Compound, Space group, Case, Method, Remark, Result
orthorhombic TiSi, "Pnma, No. 62", "Br at a vacancy trap on the Si sublattice, Br next to 5 Ti and 2 Si, including the vacancy's formation, Br taken from Br2 gas, removed Si referred to the pure element", RPBE on rescaled r2SCAN geometries, not checked against measurements, dissolution energy neglecting zero-point vibrations 3.17 eV; zero-point-corrected dissolution energy (zero-point term from r²SCAN) 3.20 eV
monoclinic HfO2, P21/c, "Ca on Hf's site next to S on O's site, in its lowest form at each charge", HSE, not checked against measurements, "Fermi level above EV at which the stable charge state changes between 0 and -2, for a hydrostatic volume change of -1.5% 2.705 eV; Fermi level above EV at which the stable charge state changes between 0 and -2, for a hydrostatic volume change of +1.5% 2.796 eV; CTL (0/-2) referenced to the valence band edge, -2% in-plane biaxial strain on (001) 2.971 eV; CTL (0/-2) referenced to the valence band edge, +2% in-plane biaxial strain on (001) 2.630 eV; ε(0/-2) − E_VBM under [100] uniaxial stress at -1% strain 2.708 eV; ε(0/-2) − E_VBM under [100] uniaxial stress at +1% strain 2.793 eV"
free-standing 2H-WS₂ monolayer with Lu at the W site, -, -, r2SCAN+rVV10, a further charge may be stable, lowest-energy charge state for a mid-gap Fermi level -1 e
cubic Cu, "Fm3̄m, No. 225", "cleavage along a (111) plane doped with In at Cu sites, 18.09 In per nm² or 1 per primitive cell of the plane, neutral cell, cut between atomic planes 2.06 Å apart, with In on the relaxed surface after cleaving", r²SCAN, -, partial charge on indium from Bader analysis 0.09 e; minimum In-In distance 2.527 Å; In height above the topmost host atom 2.48 Å
hexagonal La₂O₃, "P3̄m1, No. 164", "H-Y pair (Hᵢ–Y_La), charge 0, spin 1/2, about Cs symmetry", DD-PBE0 on HSE06 geometries, this charge is never the stable one, total hydrogen spin population 0.64 electrons; total lanthanum spin population 0.00 electrons; total oxygen spin population 0.36 electrons; total yttrium spin population 0.00 electrons
Si-C bond oxidation of SiF₃-CH₂SiH₃ (cluster model for SiC or SiCO) by aqueous H₂O₂, -, "3 further explicit waters, etchant at 1 mol/L, multistep oxidation", ωB97M-V/SMD//B3LYP-D4, this method missed its lab check, electronic energy change on forming the reactant complex from the isolated reactants -21.2 kJ mol⁻¹; Eel(TS1) − Eel(separated reactants) for Si–O bond formation with H transfer -7.4 kJ mol⁻¹; electronic energy ΔE of the addition intermediate referenced to the free reactants -10.6 kJ mol⁻¹; Eel(product complex) − Eel(separated reactants) -347.4 kJ mol⁻¹
amorphous InGaZnO₄ with a low mass density of 5.24 g cm⁻³, -, "O atom (neighbours Ga at 1.98 Å (which has 5 O), Ga at 2.05 Å (4 O), In at 2.08 Å (3 O); 2.33 Å from the defect) at an O vacancy with one H 2.5 Å away (charge 0; as H on metal; the missing O was bonded to 1 In, 1 Ga and 1 Zn; the metals nearest to the vacant site are In at 2.0 Å, Zn at 2.2 Å, In at 2.6 Å, Ga at 3.1 Å and Zn at 3.1 Å)", LAK on r2SCAN geometries, not checked against measurements; a learned potential made the glass; this form is never the stable one in HSE06, ¹⁷O isotropic hyperfine coupling constant -22.4 MHz; smallest-magnitude principal value of the ¹⁷O hyperfine tensor -11.7 MHz; ¹⁷O hyperfine principal value (intermediate in magnitude) -12.1 MHz; ¹⁷O hyperfine tensor eigenvalue of greatest magnitude -43.5 MHz
clean Ru(0001), -, "band of the symmetric Ru-C stretch of CH3 bonded to three Ru (one mode per cell) at the reacting site after the step NMe2* → NMe* + CH3* (earlier: NMe2 is adsorbed alone), 1.0 nm² cell", r2SCAN+rVV10, not checked against measurements; the product may have lower forms, IIR per cell (E ⊥ surface) 0.3 km/mol
interstitial oxygen near the interface between amorphous La₂O₃ and the underlying amorphous SiO₂, -, "2.0 Å into the amorphous SiO2 from interface 1, bonded to 1 La + 1 O + 1 Si at charge 0, bonded to 2 Si at charge -2, Fermi level at the VBM of amorphous La2O3, against O2 molecules", r²SCAN, one site in one model; not converged with the cell's size; not checked against measurements, "ΔEf, charge state 0 1.12 eV"
tetragonal ordered In₀.₅Al₀.₅P, "P4̄m2, No. 115", Pd on the Al site, r²SCAN, this charge state isn't settled, "r_min(Pd–P), charge state q = +1 2.32 Å; off-centre displacement of the Pd atom at charge +1 0.24 Å; r_min(Pd–P), charge state q = 0 2.33 Å; off-centre displacement of the Pd atom at charge 0 0.22 Å; r_min(Pd–P), charge state q = -1 2.37 Å; off-centre displacement of the Pd atom at charge -1 0.01 Å"
alpha-GaN, -, "Li-Zn pair (Liᵢ–Zn_Ga), charge 0, atom: Zn with 4 N at 1.93 to 2.11 Å and 1 Li at 2.24 Å, part of the defect", PBEsol ΔSCF on r2SCAN geometries, "such values missed their lab check, which had only other elements", Zn 2p XPS chemical shift vs. Zn on the Ga site (q = -1) 0.77 eV
[Pt(C₃H₂O₄)(OH)₂(H₂O)₂] in water, -, "octahedral, singlet, ligand bound by 2 carboxyl O; ligand, in any protonation state: malonate", B3LYP-D4/C-PCM with no outer waters, -, shortest Pt–O bond distance to the ligand's carboxyl O 1.976 Å; max r(Pt–O) for bound carboxyl O 2.036 Å; shortest Pt–OH bond length 1.956 Å; largest Pt–O(hydroxido) bond distance 1.981 Å; shortest Pt–O(water) distance 2.069 Å; d_max(Pt–OH2) 2.111 Å
CH₃ adsorbate on the Al/Ni-terminated NiAl(110) slab with a pre-existing Ni adlayer of 22.4 atoms nm⁻², -, 0.94 nm² cell, r2SCAN+rVV10//rev-vdW-DF2, the same calculation in rev-vdW-DF2 missed its lab check on clean surfaces; the surface itself rearranges; may include the slab's own magnetism; the program warned about an electronic state; the layer rearranges into a lower form than its reference, ΔE_ads (negative for stable adsorption) -2.27 eV; ΔE_ads relative to the clean surface (positive = weaker adsorption) -0.58 eV
amorphous In-Ga oxide (In:Ga = 1:1), -, "Ga atom (neighbours O at 1.85, 1.86, 1.86, 2.04 and 2.15 Å; nearest metal Ga at 2.94 Å; 2.53 Å from the defect) at interstitial H (charge +1; as a hydroxyl; nearest metals Ga at 2.5 Å, In at 2.6 Å, In at 2.9 Å, Ga at 3.1 Å and Ga at 3.2 Å)", r2SCAN ΔSCF, "not checked against measurements; a learned potential made the glass; without the cell's charged background, about 0.2 eV higher per unit of positive charge", ΔEB(Ga 2p) with respect to the pristine-film Ga average 0.01 eV
a-InGaO (In:Ga = 1:5), -, "Ga atom (neighbours O at 1.84, 1.85, 1.87 and 1.87 Å; nearest metal Ga at 3.04 Å; 4.63 Å from the defect) at an O vacancy (charge +1; the missing O was bonded to 1 In and 2 Ga; nearest metals In at 2.1 Å, Ga at 2.2 Å, Ga at 2.4 Å, Ga at 2.8 Å and Ga at 2.8 Å)", LAK on r2SCAN geometries, a learned potential made the glass; this form is never the stable one in HSE06, local s spin magnetization inside the PAW sphere 0.005 electrons; on-site p spin magnetisation within the PAW radius 0.004 electrons; atomic d spin population ρd within the PAW radius 0.001 electrons
zincite (ZnO), -, "vanadium on the Zn site, charge +1, spin 1, about C3v symmetry, nucleus: O with 1 V at 1.91 Å and 3 Zn at 2.02 to 2.04 Å, 1.91 Å from the atom with the most spin, mean of 3 alike", r2SCAN on HSE06 geometries, -, eQV_zz/h at the ¹⁷O nucleus -0.38 MHz; integrated spin magnetization in the atom's Voronoi volume 0.029 electrons